trigonal SrAlSiH in P3m1, no. 156 | DFT-r2SCAN | effective mass of electrons in the (001) plane 0.25 m₀ | conduction-band effective mass along c 1.6 m₀
hexagonal YCrC2 in P63/mmc, no. 194 | DFT-r2SCAN | calculated energy gap 0.00 eV
monoclinic Ba2UTiS6 in C2/m, no. 12 | r2SCAN+rVV10 | D(EF) 0.35 per eV per atom
hexagonal ZrIrIn in P-62m, no. 189 | DFT-r2SCAN | lightness (L*) 77 | CIELAB a* -1 | b* coordinate in CIELAB colour space -1 | colour coordinate C* (CIELAB) 2
monoclinic Cu2Au5Ga2 in C2/m, no. 12 | DFT-r2SCAN | elastic tensor component C46 12.1 GPa
B2 MnZn in Pm-3m | DFT-r2SCAN | unscreened Drude plasma energy 4.20 eV | lowest-energy plasmon 14.04 eV | −Re(ε)/Im(ε) at a wavelength of 633 nm 0.31 | percentage of solar radiation absorbed by an opaque slab 49 % | luminous transmittance of a 10 nm thick film 42 % | average interband contribution to Im(ε) in the 800–2500 nm range 17
orthorhombic AgTeSe2 in Pmn21, no. 31 | r2SCAN+rVV10 | N(EF) including spin-orbit coupling 0.26 per eV per atom
hexagonal Sc2HfAl6 in P6/mmm, no. 191 | DFT-r2SCAN | D(EF) 0.30 per eV per atom
hexagonal Ba2AuZnSn2 in P-6m2, no. 187 | DFT-r2SCAN | D(EF) 0.53 per eV per atom
hexagonal GdPt2In in P63/mmc, no. 194 | DFT-r2SCAN | spectral width of the hyperbolic regime 0.00 eV | average interband contribution to Im(ε) in the 800–2500 nm range 36
Sc4HfAs5 in Immm | DFT-r2SCAN | ratio of absorption cross-section to particle volume for a small sphere suspended in water at wavelengths of 400 to 700 nm 12 μm²/μm³ | ratio of absorption cross-section to particle volume for a small sphere suspended in water at wavelengths of 700 to 1350 nm 6.9 μm²/μm³
Ga2BiAs in I-42d | r2SCAN+rVV10 | band center ε_6p − EF of occupied Bi states -2.72 eV | occupation n_4s per As atom 1.5 | band center ε_4s − EF of occupied As states -11.45 eV | occupation n_4p per As atom 3.6 | band center ε_4p − EF of occupied As states -3.61 eV
orthorhombic Rb3TaO4 in Pnma, no. 62 | DFT-r2SCAN | volume per atom 21.8 Å^3/atom
monoclinic Tl2CO3 (thallium carbonate) in C2/m, no. 12 | r2SCAN + SOC | VB spin splitting 0.00 meV | spin-splitting coefficient αVB 0.00 eV Å | conduction-band spin splitting 0.00 meV | spin-splitting coefficient αCB 0.00 eV Å
rhombohedral SrGeF in R-3m, no. 166 | r2SCAN + SOC | VB spin splitting 0.00 meV | spin-splitting coefficient αVB 0.00 eV Å | conduction-band spin splitting 0.00 meV | spin-splitting coefficient αCB 0.00 eV Å
Hf2IrCu in Fm-3m, 193Ir Mössbauer spectrum | DFT-r2SCAN | chemical isomer shift of Ir relative to iridium metal 2.05 mm/s | Ir quadrupole splitting 0.00 mm/s